Simulation summary

magnesium metagermanate (MgGeO₃) (C2/m), (100) slab, 18.5 Å slab / MACE-MPA-0 (machine-learned potential) / surface energy γ: 0.28 J m-2
TiW (Cmmm), (100) surface, 7.8 Å film / PBE (remark: doubtful: it includes the strain energy of another functional's geometry) / surface energy γ: 2.62 J m-2
SnGeSSe (Pmc2₁), (110) slab, 8.8 Å slab / PBEsol / surface energy γ: 0.32 J m-2
HfTiGe₂Si₂ (C2), (100) slab, 8.8 Å slab / LDA (remark: doubtful: it includes the strain energy of another functional's geometry) / surface energy γ: 1.77 J m-2
C54 titanium disilicide (Fddd), (001) slab, 10.6 Å slab / r2SCAN (remark: doubtful: it includes the strain energy of another functional's geometry) / surface energy γ: 2.00 J m-2
Ti3CN2 (Immm), (001) surface, 13.5 Å film / PBEsol / surface energy γ: 2.96 J m-2
diantimony tritelluride (Sb₂Te₃) (Immm), (100) slab, 6.5 Å slab / SevenNet-l3i5 (machine-learned potential) / surface energy γ: 0.18 J m-2
δ-hafnium(III) nitride, (110) slab, 12.7 Å slab / r²SCAN+SOC (remark: doubtful: it includes the strain energy of another functional's geometry) / surface energy γ: 2.86 J m-2
BaCuGaP₂ (I4̄m2), (100) slab, 4.0 Å slab / PET-OMAD-S (machine-learned potential) / surface energy γ: 0.69 J m-2
TiRuTe (F-43m), (110) surface, 8.6 Å film / PET-OMat-S (machine-learned potential) / surface energy γ: 1.22 J m-2
TiSnO₄ (I4̄m2), (100) slab, 7.8 Å slab / PBEsol+U (remark: doubtful: it includes the strain energy of another functional's geometry) / surface energy γ: 0.88 J m-2
copper aluminium ditelluride (CuAlTe₂) (I4̄2d), (110) slab, 4.3 Å slab / PBE / surface energy γ: 0.27 J m-2
digallium pentatelluride (Ga₂Te₅) (I4/m), (100) slab, 11.8 Å slab / LDA (remark: doubtful: it includes the strain energy of another functional's geometry) / surface energy γ: 0.31 J m-2
RuCuAl4 (I422), (100) surface, 11.9 Å film / rev-vdW-DF2 (remark: doubtful: it includes the strain energy of another functional's geometry) / surface energy γ: 1.79 J m-2
AlGaAs2 (Cm), (010) surface, 9.9 Å film / r2SCAN (remark: doubtful: it includes the strain energy of another functional's geometry) / surface energy γ: 0.71 J m-2
ordered In₀.₅Ga₀.₅Sb (P3m1), (112̄0) slab, 6.7 Å slab / PBEsol / surface energy γ: 0.43 J m-2
zinc blende cadmium(II) telluride, (110) slab, 11.5 Å slab / PET-OMAD-S (machine-learned potential) / surface energy γ: 0.26 J m-2
MoC (F-43m), (110) surface, 11.5 Å film / PBE (remark: doubtful: it includes the strain energy of another functional's geometry) / surface energy γ: 1.76 J m-2
wurtzite AlN (P63mc), (10-10) surface, 10.8 Å film / r2SCAN / surface energy γ: 2.44 J m-2
Al₂B₃As₅ (R3m), (112̄0) slab, 3.6 Å slab / PBE+D3(BJ) (remark: doubtful: it includes the strain energy of another functional's geometry) / surface energy γ: 0.76 J m-2
orthorhombic palladium monosilicide, (010) slab, 3.5 Å slab / r2SCAN (remark: doubtful: it includes the strain energy of another functional's geometry) / surface energy γ: 1.44 J m-2
Sn₂Si₃CGe₄ (Imm2), (010) slab, 4.0 Å slab / PBEsol (remark: doubtful: it includes the strain energy of another functional's geometry) / surface energy γ: 0.76 J m-2
AuGa₂ (Fm3̄m), (111) slab, 7.0 Å slab / PBEsol / surface energy γ: 0.77 J m-2
ordered Cd₀.₅Zn₀.₅O (P3m1), (112̄0) slab, 5.2 Å slab / PBE / surface energy γ: 0.68 J m-2